Computed values

VAu6Ni (P4/mmm) by PET-OMat-S (machine-learned potential) -> formation enthalpy 0.1 eV per atom
Sn5Ge10Pb (P3m1, No. 156) by SCAN (remark: doubtful: it includes the strain energy of another functional's geometry) -> formation enthalpy 0.1 eV per atom
Pd6AuAl2 (Fmmm) by DFT-LDA (remark: doubtful: it includes the strain energy of another functional's geometry) -> formation enthalpy -0.6 eV per atom
Sc4Ni3In (R-3m) by PET-OMat-S (machine-learned potential) -> formation enthalpy -0.4 eV per atom
Co4Cu5Pt (P3m1, No. 156) by HSE (remark: doubtful: it includes the strain energy of another functional's geometry) -> formation enthalpy 0.0 eV per atom
Nb5TiSi3 (R3, No. 146) by PET-OMat-S (machine-learned potential) -> formation enthalpy -0.1 eV per atom
GaMnNbC (P-6m2, No. 187) by r²SCAN (remark: doubtful) -> formation enthalpy -0.4 eV per atom
Ga2Sb2Te5Se (P1, No. 1) by r²SCAN -> formation enthalpy -0.2 eV per atom